Computed values

We ran DFT (PBE) on monoclinic FeCoB<sub>2</sub> (P2<sub>1</sub>/m) (-1.5% uniaxial strain along [010]) and found that its unit-cell edge length a is 3.976 Å, its lattice constant b is 2.964 Å, its lattice constant c is 5.311 Å, its mass per unit volume is 7.240 g/cm³, its average nearest-neighbor distance is 1.954 Å and its distance from boron to the closest atom in its first coordination shell is 1.794 Å.
We ran DFT (PBE) on cubic Lu<sub>3</sub>Co<sub>6</sub>Ge<sub>2</sub> (Im-3m) and found that its unit-cell edge length a is 8.715 Å.
We ran DFT (PBEsol) on tetragonal In<sub>2</sub>GaAs<sub>3</sub> (I-4m2) (+2.4% biaxial strain in the (001) plane) and found that its unit-cell edge length a is 4.305 Å, its lattice constant c is 17.41 Å, its mass per unit volume is 5.394 g/cm³, its average nearest-neighbor distance is 2.576 Å, its distance from gallium to the closest atom in its first coordination shell is 2.518 Å and its maximum distance from Ga to its first-shell neighbors is 2.518 Å.
We ran DFT (PBE) on trigonal Na<sub>2</sub>SO (P31m) (+2% biaxial strain in the (0001) plane) and found that its unit-cell edge length a is 7.319 Å, its lattice constant c is 4.800 Å, its mass per unit volume is 2.104 g/cm³, its average nearest-neighbor distance is 2.058 Å, its distance from sodium to the closest atom in its first coordination shell is 2.291 Å and its maximum distance from Na to its first-shell neighbors is 2.508 Å.